Simulation summary

Task: estimate the ωB97X-D3(BJ) result for gaseous GaCpMe2⁻ (doublet, anion of: (cyclopentadienyl)dimethylgallium).
Answer: ZPVE 4.163 eV

Task: estimate the PBEsol on r2SCAN geometries result for an extra Rh atom in amorphous SiOₓ with x = 1.5 (mean over cells' lowest sites) (remark: not checked against measurements; the glass is a bond-switching model; charge or spin leaves the guest in some cells; inside a band).
Answer: (3+/2+) charge transition level above the VBM -1.58 eV and (2+/1+) charge transition level above the VBM -0.67 eV

Q: What does optB88-vdW//rev-vdW-DF2 give for the dissociation of adsorbed HCOOH into adsorbed COOH and H on CO-precovered Mo(110) (7.1 CO per nm²) (cell cross-section 1.12 nm^2) (remark: the same calculation in rev-vdW-DF2 missed its lab check on clean surfaces' barriers; the barrier may be too high, as the path starts above the reactants' lowest state)?
A: The E_a from the adsorbed reactant is 0.42 eV, the activation barrier for the back reaction starting from separately adsorbed products is 0.90 eV and the E_TS(covered) − E_TS(clean), both relative to the gas phase is 0.09 eV.

Q: What does DFT (r2SCAN) give for V_O near the a-SiO2/β-Ga2O3(-201) interface (6.1 Å into the β-Ga2O3 from interface 1, total charge +2, reaction: H in the O vacancy + H on a nearby anion → the vacancy + H2) (remark: one path at one site in one model; only H's modes are counted; not checked against measurements)?
A: The ZPE correction to E_a,fwd with ordinary hydrogen (protium) is -0.139 eV, the change in forward barrier height due to zero-point energy, deuterated is -0.098 eV, the zero-point vibrational energy correction to the reverse activation barrier, ordinary hydrogen (¹H) is -0.054 eV, the change in reverse barrier height due to zero-point energy, D case is -0.038 eV, the zero-point vibrational energy (ZPVE) correction to the energy of reaction, with H is -0.085 eV and the zero-point energy contribution to ΔE of reaction, with deuterium is -0.060 eV.

Task: estimate the HISS result for vacant Al site near the boundary between non-crystalline Al2O3 and non-crystalline InGaZnO4 (within non-crystalline Al2O3, 1.8 Å from interface no. 1) (remark: one site in one model; includes a wider rearrangement of the stack; the same calculation in HSE06 missed its lab check).
Answer: (-1/-3) charge transition level above the a-InGaZnO4 VBM 1.83 eV

Q: What does DFT (r2SCAN) give for vacancy-assisted chromium migration in cubic Au (Fm-3m, no. 225) (replacing gold, with a gold-site vacancy as its partner)?
A: The QTAIM charge of Cr in the ground-state configuration is 1.05 e, the magnetic moment of Cr in the lowest-energy state is 3.82 μB, the defect-induced volume change upon relaxation, lowest-energy state is -8.6 Å3 and the nearest chromium-gold separation in the lowest-energy state is 2.87 Å.

Task: estimate the r2SCAN+rVV10 result for a Si atom (in C6H16NSi; bonded to 2 H and N, and to Cl of the surface) of reacted SiH3(NiPr2) (split into C6H16ClNSi (with Cl from the slab, with no bond to the surface) and H (on Ge)) on Si0.5Ge0.5(100)-2×1 with 1 ML of Cl (one on every dimer atom) (coverage = 0.82/nm2) (remark: one random arrangement of the alloy; other products may be lower).
Answer: Si–H bond length 1.48 Å, Si–N bond length 1.70 Å, distance from adsorbate Si to the bonded surface Cl atom 2.09 Å and vertical position with respect to the top non-H surface atom prior to adsorption 1.8 Å

Task: estimate the PBEsol on r2SCAN geometries result for Hf migration by the vacancy mechanism in MoN (Pnma) (on Mo's site, paired with a vacancy of Mo, axes b < c < a) (remark: the same calculation in r2SCAN missed its lab check; the perfect host can distort, which makes this less sure; a structure wasn't relaxed in its final electronic state).
Answer: extrinsic diffusion activation energy (fixed vacancy concentration) 2.92 eV